Simulation summary

## Tm-doped monoclinic ZrO2 (P21/c) with Tm on 18.8% of cation sites and charge-compensating vacancies on 4.69% of O sites, fully relaxed, single Zr26Tm6O61 SQS
r2SCAN+rVV10 results
remark: the monoclinic phase is strongly distorted
Bader charge of Tm (average): 2.20 e
Bader charge of Zr (average): 2.67 e
Bader charge of O (average): -1.36 e

## Si4O5N2/Si(001), Si dangling bond (backed by three Si, a model of the Pb1 centre) near the interface, 1.0 Å into the Si from interface 2, total charge 0, reaction: Si-H + HF → Si-F + H2
HISS results
remark: one path at one site in one model; not checked against measurements
energy barrier from the initial state to the transition state: 1.55 eV
back-reaction barrier, E_b,rev: 1.97 eV
ΔE = E_final − E_initial: -0.43 eV

## gas-phase dissociative ionization e⁻ + SnH(NMe2) → Sn(NMe2) + H⁺ + 2 e⁻
CCSD(T)//ωB97X-D3(BJ) results
remark: not checked against measurements
thermodynamic threshold (T = 0 K): 16.32 eV

## pristine Si–Co–Si trilayer-terminated CoSi2(111), reaction MoO2Cl2 → MoO2Cl* + Cl*, lateral cell area: 1.10 nm²
RPBE//r2SCAN+rVV10 results
remark: r2SCAN+rVV10 missed its lab check on barriers; a higher saddle may lie on the way; other bonds change too
E_TS relative to the separated reactants: -0.96 eV

## gas-phase reaction BF3 + H2O → BF2(OH) + HF
ωB97M-V//PBE0-D3(BJ) results
enthalpy change of the reaction at 298 K: 9.2 kJ/mol
Gibbs free energy of reaction at 298 K and 1 bar: 8 kJ/mol
Gibbs free energy of reaction at 500 K and 1 bar: 8 kJ/mol
Gibbs free energy of reaction at 700 K and 1 bar: 6 kJ/mol

## monoclinic HfO2 [P21/c], F on O's site next to interstitial F, charge -1, spin 1/2, on the O site with 3 Hf at a mean 2.08 Å, about C1 symmetry, nucleus: Hf with 7 O at 2.04 to 2.21 Å, 4.06 Å from the atom with the most spin
r2SCAN on HSE06 geometries results
remark: hardly checked against measurements for such a metal; the orbital term is left out, and may be large; the isotropic part lacks core polarization
¹⁷⁷Hf Fermi contact hyperfine interaction: 19.2 MHz
dipolar ¹⁷⁷Hf hyperfine coupling constant T (A∥ = a_iso + 2T): -0.78 MHz

## amorphous InGaZnO4, Ga atom (bonded to 4 O; 3.01 Å from the defect) at an O vacancy (charge +2; the missing O was bonded to 2 In and 1 Ga; nearest metals In at 2.3 Å, In at 2.5 Å, Ga at 3.0 Å, In at 3.2 Å and Ga at 3.4 Å)
r²SCAN results
remark: not checked against measurements; a learned potential made the glass; without the cell's charged background, about 0.2 eV higher per unit of positive charge; with the core hole its sign may differ
ΔE_B(Ga 1s, initial state) with respect to the pristine-film Ga average: 0.32 eV
initial-state Ga 1s core-level binding energy shift relative to the same atom in the defect-free structure: 0.48 eV

## I⁻ production by DEA to gas-phase InClI with InCl as the neutral fragment
ωB97M-V//ωB97X-D3(BJ) results
remark: not checked against measurements
thermodynamic threshold (T = 0 K): -2.15 eV